HSE06 gives a Cu<sub>Ga</sub> center in β-gallia in C2/m (ground-state structure at each charge state q) (remark: the supercell may bias an open shell's anisotropy; not checked against measurements) a change in charged-state formation energy at E<sub>F</sub> = VBM, q = -1, hydrostatic ΔV/V = -1.5% of 52 meV, a change in charged-state formation energy at E<sub>F</sub> = VBM, q = -1, hydrostatic ΔV/V = +1.5% of -53 meV, a strain-induced shift in formation energy under -2% in-plane biaxial strain on (001), q = -1, E<sub>F</sub> = E<sub>VBM</sub> of 93 meV, a strain-induced shift in formation energy under +2% in-plane biaxial strain on (001), q = -1, E<sub>F</sub> = E<sub>VBM</sub> of -221 meV, a ΔE<sub>f</sub> (q = -1, E<sub>F</sub> = E<sub>VBM</sub>) at -1% strain under uniaxial stress along [100] of -12 meV and a ΔE<sub>f</sub> (q = -1, E<sub>F</sub> = E<sub>VBM</sub>) at +1% strain under uniaxial stress along [100] of 8 meV.
HSE06 (partly with r²SCAN force constants) + T-matrix and Boltzmann transport predicts that a Cu<sub>C</sub> center in 4H-silicon carbide in P6<sub>3</sub>mc (4H phase, k-type C position, uncharged, 3 unpaired e⁻, defect conc. 1E20/cm3) (remark: the same calculation in r2SCAN missed its lab check; leaves out scattering by the defect's spin or reorientation; from a small supercell, whose images affect the defect strongly) has a mean defect-induced phonon scattering rate at 2 THz of 0.77 ns⁻¹, a mean defect-induced phonon scattering rate at 3 THz of 13 ns⁻¹, a mean defect-induced phonon scattering rate at 4 THz of 620 ns⁻¹, a mean defect-induced phonon scattering rate at 6 THz of 58 ns⁻¹, a mean defect-induced phonon scattering rate at 8 THz of 100 ns⁻¹ and a mean defect-induced phonon scattering rate at 12 THz of 130 ns⁻¹.
HSE06 band edges on the r²SCAN+rVV10 line-up gives a shorted capacitor of polar (Pca21) Hf0.5Zr0.5O2 (111) between Ni(111) electrodes (6 cation planes thick, ordered alloy, fcc Ni strained to fit the film, abrupt single-domain model, polarization counted from cubic fluorite) (remark: this method missed its lab check) an electron barrier Φ<sub>e</sub> at the interface with negative bound polarization charge of 1.98 eV, a Φ<sub>n</sub> (P pointing toward the interface) of 2.08 eV, a p-type Schottky barrier with polarisation pointing away from the interface of 3.77 eV and a hole barrier Φ<sub>h</sub> at the interface with positive bound polarization charge of 3.67 eV.
LAK on r²SCAN geometries gives an In atom (bonded to 6 O; 2.72 Å from the defect) at interstitial H (charge +1; as a hydroxyl; nearest metals Ga at 2.4 Å, In at 2.7 Å, Ga at 3.3 Å, Zn at 3.5 Å and Ga at 3.7 Å) in amorphous InGaZnO4 of low density (4.75 g/cm³) (remark: such values missed their lab check, which had only other elements; a learned potential made the glass) a ¹¹⁵In quadrupolar coupling constant C_Q of -234 MHz.